We ran r2SCAN+D3(BJ) on a nanosheet of HfS8Zr3 in P2/m, monoclinic (1 layer thick) and found that its average nearest-neighbor distance ⟨dNN⟩ is 2.556 angstrom, its vertical distance between the top and bottom atoms is 2.893 angstrom, its a-axis lattice constant is 3.674 angstrom and its unit-cell parameter b is 12.70 angstrom.